DFT results

## HfO2(001) (monoclinic, clean surface), surface Hf atom (bonded to 6 O; 1.1 Å below the surface's top heavy atom; one of 4 alike)
r2SCAN on r2SCAN+rVV10 geometries results
remark: the surface is metastable, as it has a lower form
atoms-in-molecules (AIM) charge on Hf in the ground state: 2.59 e
Bader charge on core-ionised Hf, counting the hole's positive charge: 2.73 e

## amorphous SiO2 with 4.1 OH per nm², Hf atom (bonded to 4 Br, and to 2 O of the surface) of intact adsorbed HfBr4, coverage 0.69 per nm²
r2SCAN on r2SCAN+rVV10 geometries results
remark: one small patch, and a learned potential made the glass; the surface is metastable, as it has a lower form
atoms-in-molecules (AIM) charge on Hf in the ground state: 2.31 e
Bader charge on core-ionised Hf, counting the hole's positive charge: 2.24 e
number of electrons gained by the adsorbate on core-hole formation from Bader analysis, which overestimates the charge transfer: 0.16

## single Hf atom on freestanding 1T-PtS2 monolayer with one S vacancy in the top S layer, where the adatom comes to rest after approaching the upper face
r2SCAN+rVV10 results
q_Bader(Hf): 1.80 e
Hirshfeld magnetic moment of Hf: 0.00 Bohr magnetons
total spin moment M_tot: 0 Bohr magnetons
nearest-neighbor Hf–Pt distance: 2.48 Å

## monoclinic HfO2(001) between TaC(001) electrodes, Hf atom (bonded to 5 O at 1.91 to 2.18 Å; 3.0 Å into the monoclinic HfO2(001) from the electrode's outer plane) in a stack
r2SCAN results
remark: one small model of the interface
hafnium net charge from Bader partitioning of the ground-state density: 2.64 e
core-hole-induced increase in on-site electron occupation for bands within about 1 eV of EF: 0.85

## TiN(001)/a-HfO2/TiN(001) stack with 5.2 extra O atoms per nm², Hf atom (bonded to 7 O at 2.06 to 2.34 Å and 1 N at 2.75 Å; bonded to the added N; 3.4 Å into the amorphous HfO2 from the electrode's outer plane) at N on O's site (2.1 Å into the amorphous HfO2 from the electrode's outer plane) in a stack
r2SCAN results
remark: one small model of the interface; the stack has a lower, rebuilt form
hafnium net charge from Bader partitioning of the ground-state density: 2.74 e
core-hole-induced increase in on-site electron occupation for bands within about 1 eV of EF: 0.26

## monoclinic HfO2(010) between Mo(110) electrodes, Hf atom (bonded to 6 O at 2.03 to 2.33 Å; 2.9 Å into the monoclinic HfO2(010) from the electrode's outer plane) in a stack
r2SCAN results
remark: one small model of the interface
hafnium net charge from Bader partitioning of the ground-state density: 2.46 e
core-hole-induced increase in on-site electron occupation for bands within about 1 eV of EF: 0.37

## single Hf atom on freestanding 1H-phase MoSe2 monolayer with two Se vacancies on opposite faces at nearest sites, at the relaxed adatom position
r2SCAN+rVV10 results
q_Bader(Hf): 1.23 e
Hirshfeld magnetic moment of Hf: 0.00 Bohr magnetons
total spin moment M_tot: 0 Bohr magnetons
nearest-neighbor Hf–Mo distance: 2.63 Å

## pristine iridium (111) substrate, Hf atom (in C6H18HfN3; bonded to 3 N, and to 3 Ir of the surface) of the adsorbed product of the step Hf(NMe2)4 → Hf(NMe2)3* + NMe2*, at a coverage of 0.98/nm²
r2SCAN on r2SCAN+rVV10 geometries results
remark: the product may have lower forms
atoms-in-molecules (AIM) charge on Hf in the ground state: 2.13 e
Bader charge on core-ionised Hf, counting the hole's positive charge: 1.94 e
number of electrons gained by the adsorbate on core-hole formation from Bader analysis, which overestimates the charge transfer: 1.02

## OH/NH-terminated β-Si3N4(0001) with 6.0 OH nm⁻² and 6.0 NH nm⁻², Hf atom (in C8H25HfN4; bonded to 4 N, and to O of the surface) of reacted Hf(NMe2)4 (turned into C8H25HfN4 (with H from the slab, on O)), at a coverage of 0.67/nm²
r2SCAN on r2SCAN+rVV10 geometries results
remark: the surface is metastable, as it has a lower form; other products may be lower
atoms-in-molecules (AIM) charge on Hf in the ground state: 2.40 e
Bader charge on core-ionised Hf, counting the hole's positive charge: 2.40 e
number of electrons gained by the adsorbate on core-hole formation from Bader analysis, which overestimates the charge transfer: 0.14

## ZrHfO4 (#7), Ga_Hf–H_i center, polar orthorhombic, layer-by-layer Hf/Zr ordering on (001), defect charge -2
r2SCAN results
q_Bader(Hf) for one atom 3.7 Å from the defect center: 2.65 e
q_Bader(Hf) for one atom 4.5 Å from the defect center: 2.65 e
q_Bader(O) for one atom 4.5 Å from the defect center: -1.35 e
q_Bader(O) for one atom 4.7 Å from the defect center: -1.35 e
q_Bader(Zr) for one atom 5.2 Å from the defect center: 2.67 e

## ZnGaInO4 (#10), Hf_In–Hf_In center, Ga and Zn ordered in rows, charge +2, on the In site with 6 O at 2.17 to 2.23 Å, atom: Hf with 7 O at 2.08 to 2.30 Å, part of the defect
r2SCAN results
QTAIM atomic charge of Hf in the ground state: 2.66 e

## a-HfO2/a-SiO2 between TiN(001) electrodes with 1.7 extra O atoms per nm², Hf atom (bonded to 1 H at 1.99 Å and 5 O at 2.01 to 2.31 Å; bonded to the added H; 3.6 Å into the amorphous HfO2 from the electrode's outer plane) at H on O's site (2.1 Å into the amorphous HfO2 from the electrode's outer plane) in a stack
r2SCAN results
remark: one small model of the interface
hafnium net charge from Bader partitioning of the ground-state density: 2.63 e

## amorphous Ta36Si14N50 with one added Hf atom, largest interstitial voids as initial sites, relaxed, arithmetic mean over sites
r2SCAN results
remark: a learned potential made the glass
Bader effective charge of Hf at its stable site, positive for electron loss: 2.23 e
Bader atomic volume of Hf in the relaxed resting position: 11.7 Å3
magnetic moment of Hf at rest (not at a saddle point): 0.0 Bohr magnetons
shortest interatomic distance from Hf after relaxation: 2.10 Å

## gaseous hafnium tetraiodide (HfI4), Hf atom (bonded to 4 I), isolated gas-phase molecule
r2SCAN on r2SCAN+rVV10 geometries results
atoms-in-molecules (AIM) charge on Hf in the ground state: 1.93 e
Bader charge on core-ionised Hf, counting the hole's positive charge: 1.67 e

## dimerized Si(100) (2×1) fully covered by NH2/H pairs, one per dimer, with the NH2 groups in line along one side of the row, Hf atom (in Cl3Hf; bonded to 3 Cl, and to 2 N of the surface) of the adsorbed product of the step N-H* + HfCl4 → N-HfCl3* + HCl, at a coverage of 0.85/nm²
r2SCAN on r2SCAN+rVV10 geometries results
remark: the product may have lower forms
atoms-in-molecules (AIM) charge on Hf in the ground state: 2.37 e

## bare a-Al2O3 surface, Hf atom (in Cl3Hf; bonded to 3 Cl, and to 2 O of the surface) of reacted HfCl4 (split into Cl3Hf (on Al and O) and Cl (on Al)), at a coverage of 0.90/nm²
r2SCAN on r2SCAN+rVV10 geometries results
remark: one small patch, and a learned potential made the glass; other products may be lower
atoms-in-molecules (AIM) charge on Hf in the ground state: 2.43 e
Bader charge on core-ionised Hf, counting the hole's positive charge: 2.48 e
number of electrons gained by the adsorbate on core-hole formation from Bader analysis, which overestimates the charge transfer: 0.36

## Hf single atom on free-standing 1H-phase MoS2 monolayer with one Nb dopant occupying one Mo site, at the relaxed adatom position
r2SCAN+rVV10 results
q_Bader(Hf): 1.17 e
Hirshfeld magnetic moment of Hf: 1.87 Bohr magnetons
total spin moment M_tot: 3 Bohr magnetons
nearest-neighbor Hf–S distance: 2.49 Å
nearest-neighbor Hf–Nb distance: 3.26 Å

## metal-insulator-metal structure with W(110) electrodes and an amorphous HfO2 dielectric, Hf atom (bonded to 6 O at 2.04 to 2.25 Å; 3.1 Å into the amorphous HfO2 from the electrode's outer plane) in a stack
r2SCAN results
remark: one small model of the interface; the stack has a lower, rebuilt form
hafnium net charge from Bader partitioning of the ground-state density: 2.62 e
core-hole-induced increase in on-site electron occupation for bands within about 1 eV of EF: 0.38

## Rh (#225), Hf_Rh center
r2SCAN results
Hf Bader charge: 1.77 e
local magnetic moment on Hf: 0.0 Bohr magnetons
relaxation volume: 5.7 Å3
shortest Hf-Rh interatomic distance: 2.72 Å

## gaseous tetrakis(tert-butoxo)hafnium (Hf(OtBu)4), Hf atom (bonded to 4 O), isolated gas-phase molecule
r2SCAN on r2SCAN+rVV10 geometries results
atoms-in-molecules (AIM) charge on Hf in the ground state: 2.55 e
Bader charge on core-ionised Hf, counting the hole's positive charge: 2.69 e

## bare Ru(0001), Hf atom (in Cl3Hf; bonded to 3 Cl, and to 3 Ru of the surface) of the adsorbed product of the step HfCl4 → HfCl3* + Cl*, coverage 0.99 per nm²
r2SCAN on r2SCAN+rVV10 geometries results
remark: the product may have lower forms
atoms-in-molecules (AIM) charge on Hf in the ground state: 1.97 e
Bader charge on core-ionised Hf, counting the hole's positive charge: 1.66 e
number of electrons gained by the adsorbate on core-hole formation from Bader analysis, which overestimates the charge transfer: 1.14

## pristine tungsten (110) substrate, Hf atom (in C10H10Hf; bonded to 8 C, and to 4 W of the surface) of reacted HfCp2Me2 (split into C10H10Hf (on W) and 2 × CH3 (on W)), at a coverage of 0.88/nm²
r2SCAN on r2SCAN+rVV10 geometries results
remark: other products may be lower
atoms-in-molecules (AIM) charge on Hf in the ground state: 1.62 e
Bader charge on core-ionised Hf, counting the hole's positive charge: 1.12 e
number of electrons gained by the adsorbate on core-hole formation from Bader analysis, which overestimates the charge transfer: 1.30